First-principles data

Crystal; Space group; System; Theory; Remark; Result
GdAu2; I4/mmm; -; r2SCAN; -; "density 14.26 g/cm³; energy above competing phases -64 meV/atom; cohesive energy 4.45 eV/atom; states at Fermi level 0.41 per eV per atom"
TeTi5; #12; -; r2SCAN; -; theoretical band gap 0.00 eV
Li3Zn2Ga9; Immm; (013) surface; r2SCAN; on (013), with the saddle 0.36 eV below the gas; barrier to splitting gaseous H2O in r2SCAN 0.00 eV
α-Sb2Te3; -; -; r2SCAN+D4; -; "exfoliation energy 16.5 meV/Å²; depth of a free layer's highest filled level below the vacuum's 5.085 eV; net moment of a free layer 0 μB per nm²; theoretical excess of a free layer's least direct gap over its band gap 0.03 eV; theoretical excess of a free layer's band gap over the crystal's 0.56 eV"
patronite S4V(13-1) surface; #15; -; r2SCAN+rVV10; -; surface energy 0.18 J/m2
C3Ta2Zr2; #12; -; r2SCAN; -; formation energy -0.86 eV/atom
C3Nb4Si; #194; -; r2SCAN; -; "density 7.18 g/cm³; energy above competing phases 57 meV/atom; cohesive energy 7.26 eV/atom; states at Fermi level 0.44 per eV per atom"
AlLa3MgO8Sr; #38; -; PBE0; -; band gap by PBE0 4.91 eV
AgCuInGaTe4; I-4; neutral Ag vacancy, Ag-rich; r2SCAN; -; formation energy 0.39 eV
GaO4ScZn(10-14) surface; #160; -; r2SCAN; may be polar; surface energy 1.48 J/m2
BeGeNb2; #38; -; r2SCAN; -; net magnetic moment 0.00 μB/atom
HfZr; #187; -; LDA; -; formation energy 0.01 eV/atom